Relaxed structures from a DFT study of Hf on Si's site at the perfect 60° dislocation in Si (Fd-3m)

They can include metastable forms and reference structures, such as a clean host or a free molecule. Learned potentials proposed many of the starting structures, and made any amorphous part.

The defect in the dipole's cell (HfSi575, charge +2), relaxed in r2SCAN:
576
Lattice="18.2425 -18.9558 -1.0481 21.6862 18.9558 0.6063 0 0 15.3992" pbc="T T T"
Si 25.96 0.38 -0.251
Si 23.813 -0.435 -0.187
Si 17.625 -2.762 -0.069
Si 19.818 -16.202 0.012
Si 22.104 -15.403 0.023
Si 20.048 -6.725 0.047
Si 22.262 -5.933 0.046
Si 15.472 -3.598 -0.001
Si 22.102 -3.567 -0.038
Si 24.321 -2.766 -0.015
Si 15.468 -15.435 0.064
Si 15.635 -13.084 0.136
Si 22.274 -13.035 0.071
Si 17.841 -12.254 0.088
Si 24.548 -12.271 0.111
Si 17.891 -9.893 0.106
Si 24.595 -9.877 0.107
Si 20.102 -9.09 0.08
Si 13.498 -6.835 0.143
Si 26.844 -6.652 0.121
Si 15.642 -5.951 0.081
Si 29.105 -3.296 0.134
Si 11.298 -3.173 0.139
Si 13.54 -9.154 0.173
Si 26.852 -9.076 0.167
Si 29.095 -5.752 0.184
Si 11.341 -9.888 0.345
Si 10.891 -0.925 0.327
Si 31.543 -2.611 0.375
Si 9.13 -6.141 0.479
Si 38.791 -0.425 0.519
Si 32.206 -0.287 0.473
Si 34.492 0.393 0.542
Si 6.915 -6.788 0.603
Si 9.145 -3.856 0.592
Si 34.936 2.728 0.729
Si 4.994 -2.743 0.757
Si 30.812 3.832 0.893
Si 33.029 6.762 0.885
Si 5.434 -0.407 0.97
Si 7.708 0.315 1.038
Si 1.14 0.411 0.975
Si 30.814 6.117 1.021
Si 8.4 2.623 1.133
Si 28.603 9.862 1.134
Si 10.841 3.293 1.339
Si 10.841 5.746 1.294
Si 26.463 6.774 1.299
Si 13.087 9.062 1.314
Si 26.412 9.105 1.285
Si 24.304 13.068 1.346
Si 28.691 3.081 1.37
Si 24.494 3.558 1.444
Si 17.677 5.912 1.429
Si 24.31 5.915 1.372
Si 13.094 6.636 1.357
Si 19.89 6.707 1.424
Si 19.837 9.072 1.398
Si 15.343 9.864 1.375
Si 22.049 9.874 1.37
Si 22.098 12.236 1.396
Si 15.388 12.26 1.377
Si 17.663 13.022 1.416
Si 24.462 15.42 1.424
Si 15.622 2.726 1.49
Si 22.327 2.739 1.52
Si 17.833 3.546 1.507
Si 17.83 15.391 1.469
Si 20.116 16.187 1.479
Si 13.972 -0.454 1.669
Si 20.533 -0.418 1.714
Si 16.113 0.389 1.656
Si 22.714 0.396 1.726
Si 29.234 0.781 1.658
Si 27.237 -0.326 1.79
Si 18.751 -15.403 1.946
Si 18.751 -3.568 1.874
Si 25.549 -3.51 1.947
Si 14.374 -2.803 1.917
Si 20.94 -2.765 1.864
Si 16.513 -16.24 1.971
Si 18.929 -13.042 2.004
Si 21.168 -12.241 1.997
Si 21.221 -9.872 2.005
Si 16.801 -9.096 2.035
Si 23.459 -9.084 2.022
Si 16.739 -6.742 2.008
Si 23.422 -6.704 1.984
Si 18.924 -5.929 1.963
Si 25.658 -5.893 2.024
Si 12.36 -3.906 2.044
Si 27.801 -2.642 2.009
Si 14.589 -12.256 2.07
Si 14.618 -9.921 2.097
Si 27.976 -9.921 2.111
Si 30.231 -6.618 2.135
Si 12.436 -6.188 2.119
Si 10.239 -9.163 2.305
Si 32.52 -5.879 2.253
Si 32.647 -3.492 2.295
Si 10.231 -6.863 2.367
Si 34.992 -2.763 2.359
Si 5.867 -5.964 2.548
Si 8.127 -2.947 2.549
Si 35.508 -0.434 2.457
Si 37.772 0.376 2.466
Si 31.387 0.687 2.458
Si 5.941 -3.637 2.653
Si 33.985 3.629 2.679
Si 10.844 -0.892 2.772
Si 31.784 2.965 2.786
Si 34.073 5.954 2.785
Si 2.188 -0.395 2.902
Si 4.475 0.407 2.937
Si 8.566 -0.664 2.959
Si 4.953 2.744 2.996
Si 29.718 6.83 2.981
Si 29.699 9.131 3.038
Si 7.299 3.467 3.059
Si 7.421 5.858 3.093
Si 27.555 6.034 3.227
Si 9.71 6.6 3.196
Si 11.964 9.904 3.22
Si 25.317 9.918 3.203
Si 12.147 2.628 3.318
Si 27.638 3.707 3.348
Si 14.285 5.878 3.302
Si 16.52 6.692 3.34
Si 23.201 6.715 3.299
Si 16.481 9.073 3.308
Si 23.142 9.073 3.283
Si 18.72 9.859 3.322
Si 18.772 12.229 3.337
Si 25.35 12.25 3.251
Si 21.013 13.028 3.329
Si 18.999 2.747 3.449
Si 25.555 2.774 3.403
Si 14.395 3.496 3.378
Si 21.189 3.553 3.429
Si 21.012 5.912 3.351
Si 21.191 15.39 3.394
Si 23.433 16.223 3.372
Si 12.688 0.31 3.497
Si 17.218 -0.422 3.621
Si 19.385 0.398 3.612
Si 23.899 -0.406 3.679
Si 26.061 0.464 3.662
Si 15.483 -3.6 3.844
Si 22.105 -3.561 3.811
Si 17.633 -2.765 3.787
Si 24.322 -2.75 3.836
Si 19.82 -16.199 3.863
Si 15.473 -15.434 3.909
Si 22.102 -15.396 3.871
Si 22.273 -13.03 3.921
Si 17.846 -12.254 3.938
Si 20.104 -9.088 3.928
Si 20.05 -6.722 3.894
Si 15.642 -5.955 3.937
Si 22.264 -5.928 3.894
Si 11.22 -2.992 3.85
Si 15.638 -13.079 3.979
Si 24.547 -12.267 3.958
Si 17.892 -9.892 3.955
Si 24.595 -9.875 3.956
Si 26.852 -9.077 4.016
Si 13.513 -6.871 4.047
Si 26.844 -6.653 3.972
Si 29.099 -5.77 4.038
Si 29.096 -3.323 3.994
Si 13.547 -9.181 4.052
Si 11.341 -9.902 4.2
Si 31.532 -2.657 4.219
Si 9.139 -6.092 4.316
Si 6.924 -6.752 4.446
Si 9.137 -3.795 4.416
Si 38.808 -0.432 4.382
Si 32.183 -0.347 4.359
Si 34.48 0.394 4.388
Si 5.017 -2.744 4.623
Si 34.935 2.732 4.579
Si 33.021 6.746 4.74
Si 1.133 0.414 4.825
Si 30.807 3.792 4.776
Si 5.532 -0.419 4.861
Si 30.806 6.087 4.869
Si 7.876 0.294 4.975
Si 8.432 2.629 4.994
Si 28.601 9.897 4.98
Si 10.848 5.75 5.149
Si 26.425 6.858 5.108
Si 26.395 9.169 5.115
Si 10.857 3.301 5.198
Si 24.297 5.938 5.226
Si 13.099 6.637 5.209
Si 13.09 9.062 5.165
Si 19.836 9.073 5.247
Si 15.346 9.859 5.228
Si 22.05 9.875 5.216
Si 22.099 12.238 5.245
Si 15.394 12.251 5.232
Si 24.308 13.065 5.197
Si 15.61 2.727 5.334
Si 28.724 2.965 5.294
Si 24.448 3.582 5.311
Si 17.673 5.91 5.277
Si 19.887 6.706 5.272
Si 17.667 13.013 5.268
Si 17.839 15.38 5.325
Si 24.475 15.42 5.282
Si 20.12 16.182 5.331
Si 22.298 2.748 5.373
Si 17.828 3.541 5.353
Si 13.838 -0.499 5.49
Si 16.005 0.378 5.488
Si 22.699 0.403 5.543
Si 20.536 -0.418 5.55
Si 18.755 -3.572 5.727
Si 20.94 -2.764 5.712
Si 27.249 -0.329 5.651
Si 16.516 -16.237 5.821
Si 18.754 -15.405 5.799
Si 21.169 -12.243 5.849
Si 23.418 -6.707 5.834
Si 18.931 -5.931 5.814
Si 12.287 -3.735 5.806
Si 25.54 -3.513 5.795
Si 14.376 -2.806 5.755
Si 18.93 -13.043 5.856
Si 14.598 -12.275 5.924
Si 21.22 -9.873 5.856
Si 16.804 -9.096 5.886
Si 23.458 -9.087 5.872
Si 16.747 -6.741 5.858
Si 12.389 -6.059 5.934
Si 25.653 -5.895 5.875
Si 27.789 -2.646 5.857
Si 14.632 -9.949 5.956
Si 27.976 -9.918 5.961
Si 30.233 -6.621 5.991
Si 10.243 -9.14 6.144
Si 32.523 -5.883 6.105
Si 10.223 -6.838 6.205
Si 32.648 -3.496 6.153
Si 34.994 -2.765 6.207
Si 35.501 -0.433 6.308
Si 37.772 0.378 6.316
Si 31.38 0.652 6.295
Si 5.883 -5.952 6.404
Si 8.19 -2.944 6.422
Si 29.092 0.876 6.397
Si 5.986 -3.624 6.517
Si 34.003 3.626 6.54
Si 31.816 2.94 6.644
Si 34.078 5.951 6.636
Si 2.164 -0.396 6.741
Si 4.433 0.417 6.751
Si 4.948 2.748 6.84
Si 29.709 6.858 6.81
Si 8.769 -0.719 6.915
Si 7.297 3.481 6.901
Si 7.419 5.867 6.939
Si 29.702 9.156 6.874
Si 27.503 6.179 7.032
Si 9.709 6.605 7.045
Si 27.571 3.896 7.078
Si 23.14 9.087 7.136
Si 11.966 9.902 7.073
Si 25.318 9.929 7.063
Si 25.36 12.261 7.107
Si 12.153 2.598 7.178
Si 25.561 2.787 7.232
Si 14.396 3.486 7.233
Si 14.284 5.871 7.155
Si 21.008 5.917 7.202
Si 16.52 6.687 7.193
Si 23.194 6.732 7.151
Si 16.481 9.069 7.162
Si 18.72 9.856 7.175
Si 18.771 12.225 7.193
Si 21.01 13.024 7.182
Si 21.184 15.386 7.249
Si 23.421 16.22 7.219
Si 18.987 2.747 7.3
Si 21.172 3.557 7.282
Si 17.203 -0.419 7.435
Si 12.754 0.285 7.422
Si 19.377 0.397 7.438
Si 23.813 -0.407 7.501
Si 25.954 0.435 7.47
Si 17.623 -2.76 7.63
Si 19.819 -16.204 7.719
Si 22.104 -15.404 7.726
Si 20.049 -6.724 7.746
Si 22.261 -5.928 7.745
Si 15.471 -3.596 7.699
Si 22.102 -3.562 7.659
Si 24.311 -2.742 7.68
Si 15.484 -15.437 7.766
Si 15.64 -13.084 7.837
Si 22.274 -13.035 7.774
Si 17.845 -12.253 7.789
Si 24.548 -12.272 7.812
Si 17.892 -9.892 7.806
Si 24.595 -9.877 7.808
Si 20.103 -9.088 7.78
Si 13.5 -6.83 7.842
Si 26.843 -6.651 7.822
Si 15.643 -5.949 7.78
Si 29.096 -3.31 7.841
Si 11.299 -3.169 7.838
Si 13.544 -9.148 7.872
Si 26.851 -9.077 7.867
Si 29.097 -5.763 7.888
Si 11.344 -9.877 8.042
Si 10.892 -0.922 8.027
Si 31.536 -2.638 8.069
Si 9.131 -6.134 8.178
Si 38.791 -0.427 8.249
Si 32.213 -0.328 8.22
Si 6.915 -6.775 8.303
Si 9.146 -3.85 8.291
Si 34.493 0.391 8.25
Si 34.955 2.725 8.432
Si 4.995 -2.744 8.459
Si 30.797 3.853 8.587
Si 33.03 6.775 8.578
Si 5.435 -0.408 8.672
Si 7.709 0.314 8.738
Si 1.141 0.407 8.691
Si 30.814 6.136 8.696
Si 8.4 2.623 8.833
Si 28.597 9.877 8.833
Si 29.034 0.93 8.857
Si 28.633 3.184 8.98
Si 10.843 3.292 9.039
Si 10.842 5.745 8.995
Si 26.416 6.86 8.983
Si 13.089 9.058 9.016
Si 26.389 9.167 8.982
Si 24.305 13.064 9.049
Si 24.446 3.585 9.14
Si 17.678 5.913 9.131
Si 24.289 5.94 9.074
Si 13.096 6.633 9.058
Si 19.891 6.708 9.126
Si 19.838 9.073 9.1
Si 15.345 9.86 9.08
Si 22.05 9.876 9.071
Si 22.098 12.237 9.097
Si 15.39 12.255 9.09
Si 17.665 13.018 9.123
Si 24.464 15.417 9.126
Si 15.623 2.728 9.192
Si 22.296 2.748 9.219
Si 17.834 3.547 9.21
Si 17.83 15.388 9.186
Si 20.116 16.185 9.188
Si 13.974 -0.451 9.37
Si 20.509 -0.418 9.404
Si 27.171 -0.302 9.414
Si 16.114 0.391 9.358
Si 22.676 0.403 9.399
Si 18.75 -3.57 9.572
Si 25.541 -3.5 9.638
Si 14.376 -2.8 9.617
Si 20.936 -2.763 9.56
Si 16.504 -16.242 9.684
Si 18.745 -15.405 9.652
Si 18.926 -13.043 9.707
Si 21.166 -12.242 9.698
Si 21.22 -9.873 9.705
Si 16.798 -9.099 9.734
Si 23.458 -9.083 9.721
Si 16.737 -6.744 9.707
Si 23.42 -6.703 9.682
Si 18.922 -5.931 9.662
Si 25.654 -5.886 9.723
Si 12.362 -3.902 9.744
Si 27.782 -2.611 9.695
Si 14.579 -12.263 9.766
Si 14.614 -9.926 9.794
Si 27.975 -9.923 9.811
Si 30.228 -6.623 9.839
Si 12.439 -6.183 9.818
Si 10.243 -9.153 10.002
Si 32.513 -5.872 9.96
Si 32.623 -3.481 10.016
Si 31.131 0.707 10.03
Si 10.233 -6.856 10.065
Si 34.971 -2.757 10.066
Si 8.129 -2.946 10.25
Si 35.444 -0.42 10.2
Si 37.732 0.378 10.184
Si 5.868 -5.963 10.252
Si 5.944 -3.637 10.355
Si 31.769 2.935 10.441
Si 33.968 3.612 10.364
Si 10.846 -0.891 10.472
Si 34.062 5.942 10.473
Si 2.195 -0.399 10.61
Si 4.479 0.406 10.641
Si 8.568 -0.664 10.659
Si 4.954 2.743 10.698
Si 29.723 6.846 10.662
Si 29.703 9.143 10.73
Si 7.3 3.467 10.76
Si 7.421 5.857 10.793
Si 27.593 3.837 10.946
Si 27.53 6.131 10.882
Si 9.71 6.599 10.896
Si 11.963 9.9 10.921
Si 25.315 9.926 10.925
Si 12.149 2.627 11.019
Si 14.286 5.877 11.004
Si 16.522 6.69 11.044
Si 23.196 6.726 11.006
Si 16.483 9.07 11.013
Si 23.139 9.081 10.99
Si 18.722 9.856 11.026
Si 18.774 12.226 11.043
Si 25.35 12.255 10.963
Si 21.015 13.026 11.033
Si 25.552 2.801 11.069
Si 14.397 3.495 11.081
Si 21.185 3.555 11.138
Si 21.011 5.915 11.058
Si 21.194 15.387 11.1
Si 23.437 16.218 11.077
Si 12.69 0.31 11.199
Si 18.997 2.748 11.157
Si 17.221 -0.421 11.326
Si 23.865 -0.4 11.331
Si 19.388 0.399 11.316
Si 26.01 0.473 11.295
Si 15.485 -3.599 11.545
Si 22.106 -3.559 11.506
Si 17.635 -2.764 11.488
Si 24.321 -2.741 11.531
Si 19.818 -16.2 11.565
Si 15.44 -15.44 11.611
Si 22.1 -15.397 11.572
Si 22.272 -13.031 11.621
Si 17.834 -12.258 11.637
Si 20.1 -9.09 11.628
Si 20.048 -6.723 11.592
Si 15.644 -5.953 11.636
Si 22.262 -5.928 11.593
Si 11.22 -2.991 11.551
Si 15.622 -13.085 11.678
Si 24.545 -12.268 11.658
Si 17.887 -9.896 11.654
Si 24.592 -9.877 11.655
Si 26.848 -9.079 11.714
Si 13.515 -6.869 11.747
Si 26.835 -6.656 11.671
Si 29.084 -5.769 11.732
Si 29.075 -3.323 11.679
Si 13.55 -9.178 11.751
Si 11.346 -9.899 11.895
Si 31.478 -2.608 11.918
Si 9.14 -6.093 12.017
Si 6.926 -6.757 12.148
Si 9.138 -3.796 12.117
Si 38.798 -0.43 12.081
Si 31.905 -0.243 12.067
Si 34.303 0.413 12.088
Si 5.02 -2.745 12.325
Si 34.891 2.726 12.282
Si 30.831 3.798 12.427
Si 33.029 6.751 12.43
Si 1.127 0.415 12.523
Si 30.82 6.086 12.54
Si 5.538 -0.42 12.562
Si 7.88 0.294 12.676
Si 8.434 2.629 12.694
Si 28.752 2.884 12.675
Si 28.607 9.89 12.681
Si 10.848 5.75 12.849
Si 26.439 6.841 12.822
Si 26.404 9.158 12.834
Si 10.858 3.301 12.898
Si 24.303 5.939 12.929
Si 13.099 6.637 12.909
Si 13.089 9.062 12.866
Si 15.344 9.862 12.928
Si 22.051 9.874 12.923
Si 22.101 12.237 12.95
Si 15.389 12.256 12.935
Si 24.311 13.062 12.91
Si 15.611 2.726 13.038
Si 24.47 3.585 12.995
Si 17.674 5.907 12.982
Si 19.889 6.703 12.979
Si 19.838 9.07 12.952
Si 17.664 13.017 12.968
Si 17.83 15.384 13.026
Si 24.479 15.417 12.988
Si 20.114 16.183 13.03
Si 22.315 2.75 13.077
Si 17.83 3.539 13.06
Si 13.84 -0.5 13.193
Si 27.182 -0.373 13.174
Si 16.008 0.377 13.192
Si 22.721 0.406 13.234
Si 20.552 -0.415 13.255
Si 18.758 -3.572 13.426
Si 20.945 -2.765 13.412
Si 16.498 -16.237 13.516
Si 18.741 -15.407 13.495
Si 21.163 -12.246 13.547
Si 23.412 -6.714 13.532
Si 18.931 -5.933 13.513
Si 12.287 -3.739 13.507
Si 25.538 -3.522 13.49
Si 14.376 -2.808 13.455
Si 27.774 -2.648 13.544
Si 18.923 -13.045 13.554
Si 14.58 -12.286 13.625
Si 21.215 -9.877 13.555
Si 16.799 -9.101 13.586
Si 23.453 -9.093 13.571
Si 16.745 -6.744 13.558
Si 12.388 -6.063 13.634
Si 25.644 -5.904 13.576
Si 14.626 -9.957 13.656
Si 27.975 -9.917 13.659
Si 30.227 -6.613 13.686
Si 10.246 -9.149 13.843
Si 32.513 -5.861 13.798
Si 32.626 -3.467 13.84
Si 10.222 -6.846 13.906
Si 34.976 -2.752 13.899
Si 35.443 -0.413 13.969
Si 37.735 0.381 13.995
Si 5.885 -5.957 14.106
Si 8.19 -2.947 14.123
Si 31.021 0.659 14.098
Si 5.987 -3.628 14.218
Si 33.939 3.604 14.243
Si 31.743 2.889 14.331
Si 34.057 5.931 14.334
Si 2.169 -0.394 14.434
Si 4.437 0.418 14.447
Si 4.951 2.749 14.538
Si 29.753 6.836 14.505
Si 8.768 -0.722 14.616
Si 7.298 3.482 14.6
Si 7.419 5.868 14.637
Si 29.706 9.139 14.575
Hf 28.462 1.274 14.653
Si 27.663 3.817 14.745
Si 27.563 6.119 14.726
Si 9.709 6.607 14.744
Si 23.145 9.079 14.841
Si 11.963 9.908 14.77
Si 25.33 9.908 14.781
Si 25.366 12.246 14.816
Si 12.151 2.596 14.878
Si 25.598 2.765 14.906
Si 14.393 3.485 14.933
Si 14.283 5.87 14.856
Si 21.017 5.911 14.907
Si 16.517 6.687 14.893
Si 23.204 6.723 14.857
Si 16.479 9.068 14.86
Si 18.718 9.856 14.874
Si 18.77 12.225 14.89
Si 21.009 13.024 14.881
Si 21.184 15.386 14.944
Si 23.421 16.223 14.917
Si 18.998 2.745 15.004
Si 21.187 3.549 14.988
Si 17.215 -0.419 15.139
Si 12.752 0.283 15.121
Si 19.393 0.397 15.145
